Compound, Space group, Method, Maximum longitudinal piezoelectric stress coefficient [C m⁻²], Largest longitudinal piezoelectric charge coefficient [pC/N], Largest piezoelectric shear constant d [pC/N], Magnitude of the piezoelectric charge constant under hydrostatic pressure [pC/N], Maximum g_33 over all directions [mV m/N], Maximum k_t² [%]
Al1 Ga1 Mg1 Se3 Te1, "P1, no. 1", r²SCAN+rVV10 and r²SCAN, 0.21, 4.0, 7.7, 0.6, 51.1, 0.7
Ca2 N1 Nb1 O3, "Cmc21, no. 36", r²SCAN, 2.12, 18.9, 28.8, 12.7, 88.4, 13.5
In1 Sc1 Te3, "Cmc21, no. 36", r²SCAN+rVV10 and r²SCAN, 0.27, 4.6, 8.5, 5.4, 30.8, 0.7
PZT 75/25, "Pm, no. 6", r²SCAN, 5.15, 84.1, 185, 14.6, 100, 27.6
Sn1 Te4 Zr1, "Cmc21, no. 36", r²SCAN+rVV10 and r²SCAN, 0.25, 7.9, 16.1, 4.8, 67.8, 1.4
Cd1 S1 Se1 Zn1, "R3m, no. 160", r²SCAN, 0.13, 2.0, 4.8, 0.1, 21.9, 0.2
BNGS, "P321, no. 150", r²SCAN, 0.49, 5.8, 11.7, 0.0, 51.6, 1.5
niocalite (Ca7NbSi4O17F), -, r²SCAN, 0.72, 7.8, 15.4, 1.2, 65.1, 2.7
As2 O9 Te2, "Cc, no. 9", r²SCAN, 0.39, 9.8, 14.2, 4.6, 68.5, 1.8
ordered Mg0.25Hg0.75Te, "P-43m, no. 215", r²SCAN+rVV10 and r²SCAN, 0.12, 3.1, 5.4, 0.0, 19.5, 0.1
Ag1 As1 Mg1 O4, "I-4, no. 82", r²SCAN, 0.25, 7.1, 15.9, 0.0, 123, 1.3
Ba2 Ho1 In1 Se5, "Cmc21, no. 36", r²SCAN+rVV10 and r²SCAN, 0.21, 4.3, 6.7, 3.7, 37.6, 0.6
Co1 O6 Rh2 Ti1, "R3, no. 146", r²SCAN+U and HSE06, 1.40, 7.1, 13.3, 2.7, 47.7, 4.0
K2 Nd1 O15 P5, "Cc, no. 9", r²SCAN, 0.23, 5.0, 7.5, 1.0, 82.8, 1.0
Fe2 Mg1 O6 Pd1, "R3, no. 146", r²SCAN+U and HSE06, 0.29, 2.2, 3.3, 0.2, 15.1, 0.2
Li2TaNbO6, P4mm, r²SCAN, 3.01, 22.8, 32.5, 14.4, 136, 35.0